Task: estimate the r²SCAN+D4 result for a neutral vacant Zn site in Au2ZnSiO4 (P-3m1, No. 164) (32-atom supercell, elemental reference states) (remark: doubtful: it includes the strain energy of another functional's geometry).
Answer: formation energy 5.79 eV

Task: estimate the PET-OMat-S (machine-learned potential) result for a neutral vacant N site (site 3 of 8) in Ge3Si3N8 (P3, No. 143) (28-atom supercell, elemental reference states).
Answer: formation energy 4.81 eV

Q: What does PET-OMAD-S (machine-learned potential) give for a neutral Sn vacancy in Li4Mg2PbSn (R-3m) (32-atom cell, from the pure elements)?
A: The formation energy is 1.94 eV.

Task: estimate the LDA result for a neutral Cd vacancy in Cu2CdO4 (I41/amd) (28-atom cell, from the pure elements).
Answer: formation energy 4.70 eV

Q: What does PET-OMat-S (machine-learned potential) give for a neutral vacant As site (site 4 of 6) in Ga5AlAs6 (gallium aluminum arsenide) (Pm, No. 6) (24-atom supercell, elemental reference states)?
A: The formation energy is 2.88 eV.

Task: estimate the MACE-MPA-0 (machine-learned potential) result for a neutral vacant Si site (site 3 of 6) in SiGe (P3m1, No. 156) (36-atom supercell, Si-rich conditions).
Answer: formation energy 2.14 eV

Task: estimate the MACE-MPA-0 (machine-learned potential) result for a neutral vacant Ir site (site 1 of 2) in RhIr3O8 (rhodium iridium oxide) (P2/m, No. 10) (24-atom supercell, elemental reference states).
Answer: formation energy 3.34 eV

Q: What does PET-OMat-S (machine-learned potential) give for a neutral vacant Zr site (site 1 of 3) in Zr6AlSiC4 (P-6m2, No. 187) (36-atom supercell, elemental reference states)?
A: The formation energy is 5.39 eV.

Task: estimate the PBE result for neutral O at an interstitial site in Pd (27-atom supercell, elemental reference states).
Answer: formation energy 1.23 eV

Task: estimate the PBE result for a neutral vacant O site in α-NaAlO2 ((0001) biaxial strain ε = +1.2% (indexed on the ordered crystal's axes), 28 atoms per cell, elemental reference states).
Answer: formation energy 6.53 eV

Q: What does r2SCAN give for a neutral vacant Nb site (site 3 of 4) in Ta3Nb4VN8 (tantalum niobium vanadium nitride) (Cm, No. 8) (32-atom supercell, elemental reference states)?
A: The formation energy is 3.68 eV.

Task: estimate the PET-OMAD-S (machine-learned potential) result for a neutral Ta vacancy (site 1 of 3) in Ta3WMo3 (R3m) (28-atom cell, from the pure elements).
Answer: formation energy 3.99 eV